DFT results

| Compound | Case | Functional | Remark | Shift of the onset of the O K-edge absorption (relative to the same atom without the defect) [eV] | Shift of the centroid of the O K-edge absorption (relative to the same atom without the defect) [eV] |
|---|---|---|---|---|---|
| amorphous In-Ga-O with In:Ga = 1:5 | O atom (neighbours Ga at 1.90 Å (which has 4 O), Ga at 1.98 Å (4 O), Ga at 2.01 Å (4 O); 1.87 Å from the defect) at an O vacancy (charge +2; the missing O was bonded to 3 Ga; nearest metals Ga at 1.8 Å, Ga at 1.9 Å, Ga at 3.3 Å, Ga at 3.5 Å and Ga at 3.6 Å) | r²SCAN with half a core hole | such values missed their lab check; a learned potential made the glass; includes a lasting rearrangement of the glass | 0.40 | -0.35 |
| low-density a-InGaZnO$_4$ (ρ = 5.53 g/cm³) | O atom (neighbours Ga at 1.85 Å (which has 4 O), Ga at 1.89 Å (4 O), Zn at 2.03 Å (4 O); 2.53 Å from the defect) at an O vacancy (charge +2; the missing O was bonded to 1 In, 1 Ga and 1 Zn; nearest metals Zn at 2.4 Å, In at 2.5 Å, Ga at 2.7 Å, Zn at 3.0 Å and In at 3.2 Å) | LAK with a full core hole on r²SCAN geometries | such values missed their lab check; a learned potential made the glass | 0.06 | -0.23 |
| amorphous InGaZnO_x (In/Ga/Zn molar ratio 2/3/1) | O atom (neighbours Ga at 1.80 Å (which has 4 O), In at 2.09 Å (5 O), In at 2.15 Å (5 O); 3.24 Å from the defect) at an O vacancy (charge +2; the missing O was bonded to 2 Ga and 1 Zn; nearest metals Ga at 1.7 Å, Ga at 2.3 Å, Zn at 2.5 Å, Ga at 3.4 Å and Zn at 3.7 Å) | LAK with a full core hole on r²SCAN geometries | such values missed their lab check; a learned potential made the glass; includes a lasting rearrangement of the glass | -1.09 | -0.09 |
| amorphous In-Ga-Zn oxide (In:Ga:Zn = 1:4:1) | O atom (of a hydroxyl; neighbours Ga at 1.84 Å (which has 4 O), Zn at 2.05 Å (4 O); H at 0.981 Å; 0.98 Å from the defect) at interstitial H (charge +1; as a hydroxyl; nearest metals Ga at 2.4 Å, Zn at 2.5 Å, Ga at 3.1 Å, Ga at 3.2 Å and Ga at 3.3 Å) | r²SCAN with half a core hole | such values missed their lab check; a learned potential made the glass; includes a lasting rearrangement of the glass | 2.39 | 1.57 |
| amorphous Ga-Zn oxide (Ga:Zn = 1:5) | O atom (neighbours Ga at 1.84 Å (which has 3 O), Zn at 1.98 Å (4 O), Zn at 2.01 Å (4 O), Zn at 2.26 Å (5 O); 2.86 Å from the defect) at an O vacancy (charge 0; the missing O was bonded to 2 Ga and 1 Zn; nearest metals Ga at 1.4 Å, Ga at 1.6 Å, Zn at 1.7 Å, Zn at 3.3 Å and Zn at 3.4 Å) | LAK with a full core hole on r²SCAN geometries | such values missed their lab check; a learned potential made the glass | -0.50 | -0.03 |